With r2SCAN+U, we obtain for rhombohedral thallium plutonium tantalum oxide Tl2PuTa3O12 (space group R-3m, No. 166) an EFG tensor eigenvalue V_zz for Tl of 2.87 ×10²¹ V/m², an asymmetry parameter η of the Tl EFG tensor of 0.00, an EFG tensor eigenvalue V_zz for Ta of 29.1 ×10²¹ V/m², an asymmetry parameter η of the Ta EFG tensor of 0.10, a Ta NQCC (absolute value) of 2234 MHz and a highest Ta NQR frequency of 478 MHz.
Calculations on tetragonal TiTaRhAu intermetallic (space group P4mm, No. 99) with r²SCAN yield an EFG tensor eigenvalue V_zz for Ti of 1.31 ×10²¹ V/m², an asymmetry parameter η of the Ti EFG tensor of 0.00, a Ti NQCC (absolute value) of 7.80 MHz, a highest Ti NQR frequency of 1.67 MHz, an EFG tensor eigenvalue V_zz for Ta of 9.64 ×10²¹ V/m² and an asymmetry parameter η of the Ta EFG tensor of 0.00.
Calculations on Nb2OTe4Cl10 (space group P-1) with r2SCAN+rVV10 yield an EFG tensor eigenvalue V_zz for Nb of -5.07 ×10²¹ V/m², an asymmetry parameter η of the Nb EFG tensor of 0.58, a Nb NQCC (absolute value) of 39.2 MHz, a highest Nb NQR frequency of 6.36 MHz, an EFG tensor eigenvalue V_zz for O of 1.09 ×10²¹ V/m² and an asymmetry parameter η of the O EFG tensor of 0.55.
With r2SCAN+U, we obtain for monoclinic Ag5Cu3HP4O16 (space group C2/c, No. 15) an EFG tensor eigenvalue V_zz for H of 0.51 ×10²¹ V/m², an asymmetry parameter η of the H EFG tensor of 0.03, a H NQCC (absolute value) of 0.035 MHz and a highest H NQR frequency of 0.027 MHz.
With r²SCAN, we obtain for hexagonal Ta2V3Cu intermetallic (space group P63/mmc, No. 194) an EFG tensor eigenvalue V_zz for Ta of -4.96 ×10²¹ V/m², an asymmetry parameter η of the Ta EFG tensor of 0.00, a Ta NQCC (absolute value) of 380 MHz, a highest Ta NQR frequency of 81.4 MHz, an EFG tensor eigenvalue V_zz for V of 3.36 ×10²¹ V/m² and an asymmetry parameter η of the V EFG tensor of 0.56.
Calculations on SrMn(CO3)2 (space group R-3) with r2SCAN+U yield an EFG tensor eigenvalue V_zz for Sr of -3.05 ×10²¹ V/m², an asymmetry parameter η of the Sr EFG tensor of 0.00, a Sr NQCC (absolute value) of 22.5 MHz, a highest Sr NQR frequency of 3.75 MHz, an EFG tensor eigenvalue V_zz for Mn of -0.55 ×10²¹ V/m² and an asymmetry parameter η of the Mn EFG tensor of 0.02.
Calculations on monoclinic strontium manganese sulfide SrMnS2 (space group P21/c, No. 14) with r²SCAN yield an EFG tensor eigenvalue V_zz for Sr of 2.86 ×10²¹ V/m², an asymmetry parameter η of the Sr EFG tensor of 0.58, a Sr NQCC (absolute value) of 21.1 MHz, a highest Sr NQR frequency of 3.42 MHz, an EFG tensor eigenvalue V_zz for Mn of 2.14 ×10²¹ V/m² and an asymmetry parameter η of the Mn EFG tensor of 0.30.
With r2SCAN+rVV10, we obtain for monoclinic thallium bismuth scandium telluride Tl3BiSc2Te6 (space group C2/m, No. 12) an EFG tensor eigenvalue V_zz for Bi of -10.4 ×10²¹ V/m², an asymmetry parameter η of the Bi EFG tensor of 0.20, a Bi NQCC (absolute value) of 107 MHz, a highest Bi NQR frequency of 17.7 MHz, an EFG tensor eigenvalue V_zz for Sc of -0.154 ×10²¹ V/m² and an asymmetry parameter η of the Sc EFG tensor of 0.80.